Computed values

[ωB97M-V/C-PCM//B3LYP-D4 with no outer waters] reaction of [Ce(SO₄)(H₂O)₇]²⁺ with SO₄²⁻ in water to give [Ce(SO₄)₂(H₂O)₅] and 2 H₂O, ligand, in any protonation state: sulfate (remark: the same calculation in ωB97M-V/SMD missed its lab check): log K for binding at 25 °C = 27.9
[HSE06 on r²SCAN+rVV10 geometries] O_i at the (100) 180° domain wall in Pca2₁ Hf₀.₅Zr₀.₅O₂, tetragonal pattern reversed, polar layers in register, cation planes alternating along c, charge -2, defect at (0, 0, 0.5) in the non-polar parent cell, one defect per 51 Å² of wall, wall moving with O crossing the cation plane (remark: not checked against measurements; the extra O can hold its layer partly reversed; the wall slides freely from some places; a well on the path isn't counted; uncorrected for its images' field, which can attract the wall): ΔE_barrier for the DW to pass the defect, overall, easier direction = 0.527 eV, overall migration barrier of the domain wall past the defect in the harder direction = 0.576 eV
[HSE06] monoclinic HfO2 in P21/c, S on O's site next to interstitial Cu, charge 0, spin 1/2, on the O site with 3 Hf at a mean 2.08 Å, about C1 symmetry, nucleus: S with 1 Cu at 2.20 Å and 3 Hf at 2.42 to 2.54 Å, part of the defect, 2.2 Å from the atom with the most spin (remark: this charge is never the stable one): ³³S nuclear quadrupole coupling constant = -11.5 MHz, EFG asymmetry parameter η = 0.32, spin-up minus spin-down electron count in the atom's Voronoi cell = 0.006 electrons, integrated p spin density inside the atomic PAW sphere = 0.001 electrons, atomic d spin population ρd (PAW sphere) = 0.001 electrons
[r2SCAN] N₅Ta₄ in I4/m, oxygen interstitial (Oᵢ), most stable position, O coordination: 3 Ta + 4 N (remark: rough, from a coarse k-mesh): relaxation volume ΔV_rel = 8.3 Å3
[rev-vdW-DF2] reaction H2* → 2 H* on Ru/Si-terminated CsCl-type RuSi(110) precovered with 6.2 P per nm², surface cell area 0.97 nm²: r‡(H–H), breaking bond = 0.79 Å, magnitude of the imaginary vibrational wavenumber at the saddle point, slab kept rigid = 521 cm⁻¹, transition-state net Bader charge of the adsorbate = 0.00 e, zero-point vibrational energy correction to the forward reaction barrier = 0.03 eV
[RPBE//rev-vdW-DF2] HCOOH* → CHOH* + O* on Ru(0001) with 3.1 Me-amd per nm², 1.59 nm² cell, Me-amd: N,N'-dimethylacetamidinate (remark: an adsorbed state may be short-lived): Ea of the reverse step, with the products adsorbed apart as the reference = 1.19 eV
[rev-vdW-DF2] atomic Al adsorbed on Al/Rh-terminated RhAl(110) precovered with 5.9 P per nm², surface cell area 1.01 nm² (remark: the surface itself rearranges): shortest Al–P bond length between adsorbate and surface = 2.36 Å, shortest Al–Rh bond length between adsorbate and surface = 2.64 Å, shortest Al-Al bond length at the adsorbate/surface interface = 2.67 Å
[r²SCAN+rVV10] hydroxylated h-La₂O₃(0001) (10.0 OH nm⁻²), gain peak (mostly the O-H stretch of weakly hydrogen-bonded OH bonded to three La) in the infrared difference spectrum (after less before, reacting groups only, field normal to the surface, 20 cm-1 line width) of the step O-HfCl3* + H2O → O-HfCl2(OH)* + HCl (earlier: HfCl4 binds at O-H and loses Cl as HCl), cell area 1.2 nm² (remark: not checked against measurements; one of several forms of this termination; the product may have lower forms): IR intensity gain per cell, expressed as a single line of equal peak height = 40 km/mol